First-principles data

| crystal | space group | case | method | calculated band gap [eV] |
|---|---|---|---|---|
| Au2CuAlTe4 | Aem2 | - | hybrid DFT (HSE06) | 0.00 |
| Pt₂TiS₅Se | Cm, #8 | - | HSE06+D3(BJ) | 1.32 |
| Ga₃IrNb₂ | R3̄m, #166 | - | hybrid DFT (HSE06) | 0.00 |
| ScInCS | P2/m | +1.5% uniaxial strain along [001] | hybrid DFT (HSE06) | 0.00 |
| Ta2Co2AlAs | Pmm2 | - | DFT (PBEsol) | 0.36 |
| C₃H₃BrN₂S₃ | P2₁/m, #11 | (001) plane strained biaxially by -1% | HSE06+D3(BJ) | 2.21 |
| InSbS₂ | R3m, #160 | - | HSEsol | 0.71 |
| CAuClSe | Cmcm | -1.5% biaxial strain in the (010) plane | HSE06+D3 | 2.93 |
| YTeSe₂O | P4/nmm, #129 | lattice fixed to that of LaTeSe₂O | mBEEF | 0.00 |
| BaSrRhH5 | Imm2 | +2.4% uniaxial strain along [100] | DFT (r2SCAN) | 0.64 |
| Ni₉TiZrY | R3m, #160 | (0001) plane strained biaxially by +2% | hybrid DFT (HSE06) | 0.00 |
| C₂Cl₄N₃Sb | Cmcm, #63 | - | rVV10 | 0.87 |
| V₃HfO₆ | R3̄, #148 | - | hybrid DFT (HSE06) | 2.31 |
| Hg5ZnSe5Te | P3 | on the lattice of Cd5ZnSe5Te | hybrid DFT (HSE06) | 0.20 |
| ZrV2NiSi2 | R-3m | - | TM | 0.00 |
| HgPbSSe | Cm, #8 | - | hybrid DFT (HSE06) | 0.55 |
| IrTi₃N | Pm3̄m, #221 | - | HSE12s | 0.00 |
| CrCa₂O₃I | P4/nmm, #129 | - | HSE06+D3(BJ) | 3.59 |
| Cd2Pb2SbPAs2 | P1 | - | hybrid DFT (HSE06) | 0.00 |
| Sn2ZrS6 | - | sheet | hybrid DFT (HSE06) | 1.88 |
| AlAgGeS₄ | C2, #5 | - | rVV10 | 1.48 |
| Al₂AgCuTe₄ | Aem2, #39 | - | vdW-DF3-opt1 | 0.22 |
| ZnPd₂Ca₂ | Immm, #71 | - | HSE12 | 0.00 |
| Al₄Ga₄TeSe₇ | P3m1, #156 | - | HSE06+D3(BJ) | 1.38 |